Computed values

formula & symmetry & case & method & remark & result \\
\hline
step ZrF₄* + SiI₃* → ZrF₃* + SiFI₃* on the Si-terminated (021) facet of ZrSi₂ (axes c < a < b) & - & - & rev-vdW-DF2 & further bonds break past the saddle & TS Zr···F distance (bond cleavage) 3.00 angstrom; transition-state F–Si distance for the bond being formed 2.13 angstrom; abs(ν$_{imag}$) at the TS, rigid slab 209 cm^-1; net charge on the adsorbate at the saddle point (Bader partitioning) -1.06 e; zero-point energy correction to the forward activation energy -0.03 eV \\
α-cristobalite SiO$_2$(101) with a surface chlorine density of 4.9 nm⁻² & - & etch step (*O)2SiCl2 + Cl2(g) → (*O)SiCl3 + *OCl (Cl2 breaking the Si-O back bond; once the site has reacted with 1 HCl), 1.63 nm² supercell & HSE06-D3(BJ)//r2SCAN+rVV10 with a ωB97M-V cluster correction & r2SCAN+rVV10 missed its lab check on barriers; a lower path may exist & reaction barrier measured from the adsorbed initial state 3.23 eV; E(TS) − E(separated reactants) 2.95 eV; backward activation energy E$_a$,b 1.64 eV; effective barrier (largest energy rise from an earlier to a later state along the pathway) 3.23 eV \\
NH$_2$/NH-terminated β-Si$_3$N$_4$(0001) (6.0 and 6.0 nm⁻², respectively) & - & reaction Al-N-H* + AlMe3 → Al-N-AlMe2* + CH4 (next cycle's ligand exchange; following N-H* + AlMe3 → N-AlMe2* + CH4 and then N-AlMe2* + NH3 → N-AlMe(NH2)* + CH4 and then N-AlMe(NH2)* + NH3 → N-Al(NH2)2* + CH4; the grafted Al is bonded to one N and two NH2 of the surface), 1.50 nm² surface cell & HSE06-D3(BJ)//r2SCAN+rVV10 & other bonds change too & calculated energy gap of the thin slab including surface states at the reaction's saddle point 4.46 eV; calculated thin-slab band gap including surface states after the reaction and removal of any gaseous product 4.44 eV; top of the slab's occupied states referenced to vacuum after the step once any gaseous product has left -5.55 eV; E$_{LUMO}$ − E$_{vac}$ of the slab after reaction, with any gaseous byproduct removed -1.12 eV \\
amorphous HfO2 with 6.7 OH per nm² & - & N atom (in C12H33HfN4; bonded to H, 2 C and Hf) of reacted Hf(NEtMe)4 (turned into C12H33HfN4 (with H from the slab, on O)), coverage 0.42 per nm² & PBEsol ΔSCF on r2SCAN+rVV10 geometries & its lab check passed, but had no case like this; one small patch, and a learned potential made the glass; other products may be lower & N 1s binding energy (referenced to the vacuum level of the adsorbate-free surface, calibrated to one measured line) 404.01 eV \\
rhombohedral lanthanum aluminium oxide & R-3c, #167 & interstitial hydrogen paired with hafnium replacing aluminum, minimum-energy configuration at every charge state & DFT (r2SCAN) & rough, as the host's stress is far from linear; not checked against measurements & d(E$_T$ − E$_V$)/dp, +1/0 level 3 meV/GPa; linear pressure coefficient of E$_{CBM}$ − ε(+1/0) -9 meV/GPa \\
S/Si(100), coverage 6.8 S nm⁻², adsorbed on the clean p(2×2) buckled-dimer reconstruction & - & surface unit cell of 1.18 nm² & RPBE//r2SCAN+rVV10 & a rebuilt layer, which a real surface needn't reach; r2SCAN+rVV10 missed its lab check on level shifts & surface-modification-induced change in vacuum level relative to the electrostatic potential at the slab center 0.58 eV \\
α-aluminum(III) oxide & - & lanthanum replacing aluminum paired with carbon replacing aluminum, spin-1/2 center with charge +2 and roughly C1 symmetry & r2SCAN on HSE06 geometries & - & combined contribution of all aluminum atoms to the net spin magnetisation 0.00 electrons; combined contribution of all carbon atoms to the net spin magnetisation 0.00 electrons; combined contribution of all lanthanum atoms to the net spin magnetisation 0.05 electrons; combined contribution of all oxygen atoms to the net spin magnetisation 0.95 electrons \\
interstitial hydrogen in amorphous indium silicon zinc oxide (In:Si:Zn = 3:1:2) & - & sample #5, 145 atoms & HISS & a learned potential made the glass; the activation energy is too high, to judge by measurements on In-Ga-Zn oxides & long-range migration barrier from the lowest-energy site, charge state +1 1.41 eV \\
melt-quenched amorphous InGaZnO$_4$ (quench rate 270 K/ps) & - & 21 O atoms (those within 4 Å of the defect) at an O vacancy with one H 4.0 Å away (charge +1; as H on metal; the missing O was bonded to 1 In and 2 Zn; the metals nearest to the vacant site are Zn at 1.8 Å, In at 2.2 Å, Zn at 2.3 Å, In at 2.8 Å and Ga at 3.1 Å) & DFT (r2SCAN) & not checked against measurements; a learned potential made the glass; includes a lasting rearrangement of the glass; without the cell's charged background, about 0.2 eV higher per unit of positive charge & average O 1s XPS binding-energy shift (initial-state approximation, referenced to the same atoms without the defect) 0.10 eV \\
thermal ALD of NiSi on Ni/Si-terminated NiSi(010) (axes b < a < c) from Ni(EtCp)2, then SiH4 & - & doses: 10 Pa for 2 s then 100 Pa for 10 s, with 5 s purges & a mean-field microkinetic model on r2SCAN+rVV10//rev-vdW-DF2 (worse than guessing on published processes) & this model missed its lab check; growth from the precursor alone may be false; the model has no sink for the precursor's carbon, so any that stays limits growth; no growth of NiSi; that may be false, as this functional puts deposition too far uphill & net Ni atom uptake per ALD cycle at 100 °C 0.00 atoms/nm²; net Si atom uptake per ALD cycle at 100 °C 0.00 atoms/nm² \\
the gas-phase ion-pair formation e⁻ + SnCl3(hfac) → SnCl3⁺ + hfac⁻ + e⁻ & - & hfac: hexafluoroacetylacetonato & PBE0-D3(BJ)//ωB97X-D3(BJ) & not checked against measurements & thermochemical threshold at 0 K 7.63 eV \\
amorphous InGaZnO_x (In/Ga/Zn molar ratio 1/4/1) & - & O atom (bonded to 3 Ga; 3.89 Å from the defect) at interstitial H (charge +1; as a hydroxyl; nearest metals Ga at 2.4 Å, Ga at 2.4 Å, Ga at 2.8 Å, Zn at 2.9 Å and Ga at 3.0 Å) & HSE06 on r2SCAN geometries & such values missed their lab check; a learned potential made the glass & ¹⁷O quadrupole coupling constant (C_Q) 5.99 MHz \\
interstitial Si near the interface of Si4O5N2 on Si(001) & - & 1.6 Å into the Si from interface 1, bonded to 1 N + 1 O + 1 Si at charge +2, bonded to 2 Si at charge -1 & hybrid DFT (HSE06) & one site in one model; the defect moves or rebonds away from this site; its depth differs with its charge; this method missed its lab check & effective electron correlation energy, U_eff, of the defect in charge state +1 -1.44 eV; effective electron correlation energy, U_eff, of the defect in charge state 0 2.94 eV \\
HfZrO$_4$ (hafnium zirconate) & Pc, #7 & strontium replacing hafnium, total magnetic moment 0 μB for q = 0 and 1 μB for q = -1 & HISS & a lower electronic state was found; one charge is never the lowest (negative U); from an extrapolated curve; such values missed their lab check & Franck–Condon shift d$_{FC}$ in charge state -1, from the geometry of charge state 0 4.85 eV; mean number of phonons emitted (Huang–Rhys factor) on relaxing in charge state -1 from the charge 0 geometry 190 \\
adsorbed Sb cluster of size n = 6 on Al(111) & - & before reaction with the surface & RPBE & the same calculation in r2SCAN+rVV10 missed its lab check & energy of the non-flat (heaped or upright) geometry referenced to the flat-lying geometry 0.47 eV \\
gaseous Co(iPr-amd)2 & - & name: bis(N,N'-diisopropylacetamidinato)cobalt & ωB97M-V//ωB97X-D3(BJ) & not a one-electron transition, so may not be a spectrum's first strong band & Co 3d character of the orbital vacated on vertical ionization 95 %; r.m.s. radius of the orbital that loses an electron on vertical ionisation 0.8 angstrom \\
interstitial H near the interface of GeO2 on Ge(001) & - & 1.9 Å into the amorphous GeO2 from interface 2, bonded to 1 O at charge +1, bonded to 1 Ge at charge -1, Fermi level at the VBM of Ge, against H2 molecules & DFT (r2SCAN) & one site in one model; its rebonding leaves an atom further out short of a bond; not checked against measurements & formation energy of the defect with charge q = -1 1.00 eV \\
β-ZrF4(100) with one added ZrF4 unit & - & ligand transfer F* + HI → I* + HF, which hands I to the added Zr atom (originally bonded to 6 F), 1.54 nm² cell & transition-state theory on RPBE//r2SCAN+rVV10 & r2SCAN+rVV10 missed its lab check on barriers; the products lie above the transition state & log10 r (r in s⁻¹ per free site) from the gas phase at 1 Torr, 150 °C -4.6; log10 r (r in s⁻¹ per free site) from the gas phase at 1 Torr, 250 °C -3.3; log10 r (r in s⁻¹ per free site) from the gas phase at 1 Torr, 350 °C -2.4 \\
SiN(CH$_3$)$_2$(ads) + H(ads) → HN(CH$_3$)$_2$(ads) + Si(ads) on Co/Si-terminated CoSi$_2$(110) & - & - & rev-vdW-DF2 & the saddle is only one stage's, and another may be higher; DFT didn't follow the whole path & TS N···Si distance (bond cleavage) 3.06 angstrom; transition-state N–H distance for the bond being formed 1.02 angstrom; abs(ν$_{imag}$) at the TS, rigid slab 109 cm^-1; net charge on the adsorbate at the saddle point (Bader partitioning) 0.26 e; zero-point energy correction to the forward activation energy 0.11 eV \\
single Nb adatom on clean NiAl(110) & - & - & r2SCAN+rVV10 & - & shortest distance to an Ni atom at the transition state of the lowest-barrier hop 2.22 angstrom; height h at the TS of the most favorable hop, above the top atom of the clean surface 1.80 angstrom; atoms-in-molecules (AIM) charge at the saddle point of the minimum-barrier hop 0.51 e; adatom spin moment magnitude (Hirshfeld) at the lowest-barrier hopping saddle point 2.40 μ_B \\
gas-phase reaction MoCp2 + Si(OH)(CH3)(OSiH3)2 → MoH(OSi(CH3)(OSiH3)2)Cp2 & - & second reactant: a molecular model of a silanol beside a methyl; surface modeled: a low-k organosilicate & ωB97X-D3(BJ) & - & Hirshfeld partial charge on Mo in the reaction product 0.51 e \\
tetragonal (P42/nmc) Hf$_{0.5}$Zr$_{0.5}$O$_2$ co-doped with 6.25 at.% Sr and 12.5 at.% Nb (cation basis) & - & zero stress, one Hf$_{13}$Zr$_{13}$Nb$_4$Sr$_2$O$_{64}$ special quasirandom structure (SQS) & hybrid DFT (HSE06) & not checked against measurements; the tetragonal cell is distorted, and is tetragonal only on average & ⟨ε$_∞$⟩ 4.54 \\
monoclinic zirconium(IV) oxide & - & beryllium replacing zirconium, M$_{tot}$ = 0 μ_B at q = 0, M$_{tot}$ = 1 μ_B at q = -1, metastable state at q = -1 & DFT (r2SCAN) & it has rearranged away from the named sites; the same atoms are lower as another defect; one charge is never the lowest (negative U); from an extrapolated curve; such values missed their lab check & Franck–Condon shift d$_{FC}$ in charge state 0, from the geometry of charge state -1 3.02 eV; Franck–Condon shift d$_{FC}$ in charge state -1, from the geometry of charge state 0 3.64 eV \\
4H-carborundum & P6$_3$mc, #186 & carbon interstitial paired with antisite carbon on the silicon sublattice, minimum-energy configuration at every charge state & DFT (r2SCAN) & the spin is unsure; not checked against measurements & minimum principal component of the elastic dipole tensor for q = 0 (positive = expansive) -11.0 eV; intermediate eigenvalue of the elastic dipole tensor in charge state 0 (positive for lattice expansion) -4.4 eV; largest principal value of the elastic dipole tensor in charge state 0 (positive for lattice expansion) 21.6 eV \\